DFT results

crystal & symmetry & case & theory & remark & result \\
\hline
Sr2MnRh4Sb3 & P-4m2 & - & MACE-MPA-0 (machine-learned potential) & not the ground state & Hill shear modulus 30.35 GPa; modulus of elasticity (Hill average) 81.31 GPa; single-crystal elastic constant C11 118.8 GPa; single-crystal elastic constant C12 48.34 GPa; single-crystal elastic constant C13 77.40 GPa; single-crystal elastic constant C33 129.2 GPa \\
CaTi2O4 & Cmcm, orthorhombic & barium on the calcium site (BaCa), Ba doping level: 25% & DFT-HSE06 & doubtful: the cell isn't fully relaxed & average DOS within approximately ±0.4 eV of the Fermi level 0.038 states/eV per atom \\
Hg2TeBr3 & P21/c & neutral Hg vacancy (4-fold site), 24-atom cell, from the pure elements & DFT-r2SCAN & doubtful: it includes the strain energy of another functional's geometry & E_f 1.64 eV \\
CsClF6 & R-3, rhombohedral & - & DFT-r2SCAN & - & formation energy from the elements -1.29 eV/atom \\
BaSrBiAt & R3m, rhombohedral & (11-20) facet, 5.0 Å thin film & rMS-RPBEl & doubtful: it includes the strain energy of another functional's geometry & E_surf 0.33 J/m2 \\
CaOF & C2/m, monoclinic & nitrogen on the oxygen site (NO), site fraction 1/8 & rMS-RPBEl & doubtful & calculated largest energy gap near the Fermi level 2.117 eV \\
ordered LiTa0.5Nb0.5O3 & R3, rhombohedral & titanium on the tantalum site (TiTa), site fraction 1/4 & PBEsol+U & - & total spin magnetic moment of the cell 1 μ_B; largest single-site spin moment (m_max) 0.170 μ_B \\
ScPd6PbGe & P-6, hexagonal & - & r²SCAN+rVV10 & - & average DOS within approximately ±0.4 eV of the Fermi level 0.302 states/eV per atom; enthalpy of mixing ΔH_mix from the P-62m end members ScPd6Ge2 and ScPd6Pb2 13.94 meV/atom \\
FeNi5W2 & I4/mmm & - & TM & doubtful: it includes the strain energy of another functional's geometry & enthalpy of mixing ΔH_mix from the Pm-3m end members Fe3W and Ni3W -50.87 meV/atom \\
NiNb2S4Se2 & - & antimony on the sulfur site (SbS) (next to 3 Nb) in a sheet, site fraction 1/12 & DFT-r2SCAN & - & lattice parameter a 3.342 Å; unit-cell parameter b 17.74 Å; thickness between the outermost atoms 3.763 Å; areal strain based on area per atom -1.107 % \\
CaRhIn4 & Pmma & Zn substituting for In (next to 2 Ca, 8 In and 2 Rh), 1 in 16 & r²SCAN+rVV10+SOC & - & average DOS within approximately ±0.4 eV of the Fermi level 0.295 states/eV per atom \\
LaY2BiTe2 & C2/m, monoclinic & - & DFT-r2SCAN & - & bulk modulus B0 60 GPa \\
La3Zn2 & I4/mmm, tetragonal & hafnium on the lanthanum site (HfLa) (13-fold site), site fraction 1/15 & DFT-PBEsol & - & average DOS within approximately ±0.4 eV of the Fermi level 0.991 states/eV per atom \\
FeIn2Se4 & I-4, tetragonal & - & sX-LDA & - & largest single-site spin moment (m_max) 3.813 μ_B \\
Nb2W3Mo2 & R-3m, rhombohedral & neutral tungsten-on-molybdenum antisite (WMo), 28-site supercell, all Δμ = 0 relative to the elemental phases & SCAN+rVV10 & doubtful: it includes the strain energy of another functional's geometry & E_f 0.10 eV \\
Mg2CuAl & P63/mmc & (0001) surface, 12.6 Å film & HSEsol & doubtful & work function 2.84 eV \\
K3CrO8 & I-42m, tetragonal & neutral interstitial lithium (Li_i), simulation box of 24 atoms & DFT-PBEsol & doubtful: the cell isn't fully relaxed & total spin magnetic moment of the cell 3 μ_B; largest single-site spin moment (m_max) 1.685 μ_B \\
KHS & R3m, rhombohedral & (11-20) facet, 12.3 Å thin film & DFT (LDA) & - & CBM depth below vacuum 2.19 eV \\
Ti2Mo2CN & Imm2, orthorhombic & - & PET-MAD-S 1.6 (machine-learned potential) & - & formation energy from the elements -0.74 eV/atom \\
BaSrPdGa & R3m, rhombohedral & (11-20) facet, 4.4 Å thin film & rev-vdW-DF2 & doubtful: it includes the strain energy of another functional's geometry & E_surf 0.57 J/m2 \\
YbGa2Al2 & I4/mmm, tetragonal & neutral interstitial nitrogen (N_i), simulation box of 25 atoms & DFT-HSE06 & doubtful & average DOS within approximately ±0.4 eV of the Fermi level 0.232 states/eV per atom \\
In3N2P & P3m1 & neutral In vacancy (site 6 of 6), 36-atom cell & DFT-r2SCAN & - & average DOS within approximately ±0.4 eV of the Fermi level 0.326 states/eV per atom \\
K3AgF4 & P63/mmc, hexagonal & - & PET-MAD-S 1.6 (machine-learned potential) & - & single-crystal elastic constant C44 20.69 GPa; Γ-point frequency of the computational cell's topmost phonon branch 298.2 cm⁻¹; Poisson's ratio νH in the Hill approximation 0.311; polycrystalline longitudinal sound velocity 4.249 km s⁻¹; vt (polycrystal) 2.225 km s⁻¹; Debye temperature (elastic) 285.0 K \\
TaV2N3 & R32, rhombohedral & - & LAK & - & formation energy from the elements -1.25 eV/atom \\